Simulation summary

r²SCAN ΔSCF on r²SCAN+rVV10 geometries gives a C atom (bonded to H and 2 C, and to 2 Ru of the surface; one of 2 alike) of intact adsorbed Pt(MeCp)Me3 on bare Ru(0001) (coverage 0.99 per nm²) (remark: not checked against measurements; partly dissociated, with a bond stretched by over 18%; at best metastable, as a reacted form is lower) a core-level C 1s binding-energy shift (relative to C bonded to H, 2 C and Pt in gaseous Pt(MeCp)Me3, a mean over 2 such atoms, after adding the adsorbate-free surface's work function) of -0.75 eV, an initial-state part of the C 1s shift (relative to C bonded to H, 2 C and Pt in gaseous Pt(MeCp)Me3, a mean over 2 such atoms, after adding the adsorbate-free surface's work function) of 1.72 eV and a final-state (screening) part of the C 1s shift (relative to C bonded to H, 2 C and Pt in gaseous Pt(MeCp)Me3, a mean over 2 such atoms, after adding the adsorbate-free surface's work function) of -2.47 eV.

HSE06 ΔSCF on r²SCAN+rVV10 geometries predicts that a C atom (bonded to H and 2 C; C-C 1.38 to 1.39 Å; one of 2 alike) of intact adsorbed pyridine on pristine AlN (10-10) facet (coverage 1.08 per nm²) (remark: not checked against measurements; less sure, as electrons probably drifted into a level that the hole pulls down) has a core-level C 1s binding-energy shift (relative to C bonded to H and 2 C in gaseous pyridine, the lower in binding energy of 2 such) of 0.24 eV.

r²SCAN ΔSCF on HSE06 geometries gives a C atom (bonded to 3 Si at 1.77 to 1.78 Å; 2.1 Å from the defect's centre; 5.7 Å into the 4H-SiC from the interface at the C face (000-1) of 4H-SiC) (the lower in binding energy of 2 such) at a Si vacancy (charge -3; spin moment 1 μB; 6.4 Å into the 4H-SiC from the interface at the C face (000-1) of 4H-SiC) in a stack of 4H-SiC/SiO<sub>2</sub> heterostructure formed on the polar faces (remark: atoms' shifts narrowly missed their lab check; one small model of the interface; the mean of any spin-split line) a defect-induced shift in the C 1s binding energy of the same atom of -3.04 eV.

CCSD(T) with a fixed core hole on r²SCAN+rVV10 geometries gives a C atom (bonded to H and 2 O) of gaseous formic acid (HCOOH) (isolated molecule) a carbon 1s core-electron binding energy shift (ΔCEBE) from C bonded to 4 H in gaseous CH<sub>4</sub> of 4.99 eV.